Calculated properties

With PBEsol on r²SCAN geometries, we obtain for the recoil ejection of HfF from the surface of fluorinated monoclinic HfO2(-111), with 18.3 F per nm² (kick along the outward normal to the group HfF as a whole with ligands that it shared with its neighbours, which has 3 Hf-O, 3 Hf-F and 1 F-Hf bonds to the surface and whose Hf lies 2.23 Å below the highest atom, 1.31 nm² cell at 0 K) (remark: not checked against measurements) an energy cost of removing a neutral HfF group with both fragment and surface held rigid of 19.13 eV.